## HCOO adsorbed on Mo(110) precovered with 2.9 (CH3)3CN per nm², 1.75 nm² cell
rev-vdW-DF2 results
smallest bond length between O of the adsorbate and Mo of the surface: 2.13 Å
smallest bond length between C of the adsorbate and Mo of the surface: 2.21 Å
internal O-C bond length of the adsorbate: 1.38 Å
internal C-H bond length of the adsorbate: 1.10 Å